PBEsol+DMFT at 600 K with a fixed double counting, paramagnetic run on Fe₄Pt (#166), double counting: fixed, kelvin: 600 finished: paramagnet's gap by DMFT = 0.0 eV, paramagnet's largest lasting local moment along one axis by DMFT = 2.4 μB, largest instantaneous local moment along one axis by DMFT = 2.66 μB
HSE run on LuOF (#11) finished: formation energy = -3.96 eV/atom
GGA-PBE run on U2W (P6/mmm) finished: net magnetic moment = 0.00 μB/atom
r2SCAN+U run on Li₂Mn₂(SO₄)₃ (#82) finished: calculated band gap = 5.08 eV
r2SCAN+rVV10 run on Cu₂IO₆ (#5) finished: density = 6.09 g/cm³, energy above competing phases = 37 meV/atom, cohesive energy = 3.45 eV/atom
r²SCAN run on CeReC₂ (#62) finished: density = 11.08 g/cm³, cohesive energy = 6.91 eV/atom, states at Fermi level = 0.667 per eV per atom
r²SCAN run on Ni6Al3Si (R3m) finished: formation energy = -0.53 eV/atom
r²SCAN run on PaNiGa (#216) finished: calculated band gap = 0.00 eV
r²SCAN run on MoMn₃B₄ (#6) finished: net magnetic moment = 0.91 μB/atom
GGA-PBE run on LaBC₃ (#55) finished: formation energy = -0.23 eV/atom
r²SCAN run on LiPt2Al (Fm-3m) finished: net magnetic moment = 0.00 μB/atom
HSE run on ThCmO₂(BO₃) (#8) finished: calculated band gap = 5.20 eV
r²SCAN run on Mn2Co3Sb (P-3m1) finished: largest atomic moment = 3.38 μB, magnetisation = 1.53 T, size of the spin polarisation at Fermi level = 100 %, lead of parallel spins over the best other order = 90 meV per magnetic atom
r²SCAN run on Hf₃Co₂IrSn₃ (#189) finished: formation energy = -0.47 eV/atom
HSE run on Tl₄HgSeS₂ (#72) finished: calculated least direct gap = 0.81 eV
r2SCAN+D4 run on NH4HPCl3 (C2/m) finished: net magnetic moment = 0.00 μB/atom
GGA-PBE run on Lu₅Mn₂O₁₂ (#12) finished: largest atomic moment = 2.12 μB, magnetisation = 0.00 T, size of the spin polarisation at Fermi level = 0.0 %, lead of parallel spins over the best other order = -3 meV per magnetic atom
r²SCAN run on AgMgAlF₆ (#74) finished: volume = 13.8 Å³/atom
r²SCAN run on ScZrIn₂ (#123) finished: volume = 22.1 Å³/atom
r2SCAN+U+rVV10 run on monoclinic LiMnO2 (C2/m) finished: net magnetic moment = 0.00 μB/atom
r²SCAN run on Na2Li2CaP2 (R-3m) finished: formation energy = -0.82 eV/atom
r²SCAN run on CaO₆ (#141) finished: density = 2.06 g/cm³, energy above competing phases = 206 meV/atom, cohesive energy = 3.47 eV/atom
r²SCAN run on IrF₅ (#20) finished: volume = 14.1 Å³/atom
r²SCAN run on LiMnCoAs (F-43m) finished: formation energy = -0.24 eV/atom
GGA-PBE run on Re₆PdAl₃ (#123) finished: formation energy = -0.23 eV/atom
GGA-PBE run on NbRhSb (#186) finished: density = 9.02 g/cm³, energy above competing phases = 87 meV/atom, cohesive energy = 5.47 eV/atom, states at Fermi level = 0.71 per eV per atom
r2SCAN+rVV10 run on RbOsCl₆ (#15) finished: volume = 25.8 Å³/atom
r²SCAN run on BaPaTiTaO6 (P4/mmm) finished: net magnetic moment = 0.00 μB/atom
r²SCAN run on Gd₂Rh₆B (#123) finished: density = 11.25 g/cm³, energy above competing phases = 64 meV/atom, cohesive energy = 5.85 eV/atom, states at Fermi level = 0.81 per eV per atom
a test of r2SCAN+rVV10's magnetic order (no splitting calculated) run on LiMn₄P₃ (#119) finished: mean altermagnetic splitting in HSE06 = 0.000 eV
GGA-PBE run on Ba3Er4O9 (R32) (remark: 4f levels left out) finished: calculated least direct gap = 3.39 eV
r²SCAN run on LaRh₂As₂ (#129), NM calculation finished: formation energy = -1.06 eV/atom